Computed values

formula, space group, theory, result
Li3BiSe4, I-42m, PET-OMat-S (machine-learned potential), bulk modulus B 24 GPa
BaBi2Sc2O7, R32, r2SCAN meta-GGA, calculated min. direct gap 4.118 eV
CuCoRu2Nb4, Amm2, PET-OMat-S (machine-learned potential), lowest ω_opt(Γ) (< 0 if imaginary) 90.70 cm⁻¹
SnPb2STeSe, Cmcm, HSEsol, calculated min. direct gap 0.455 eV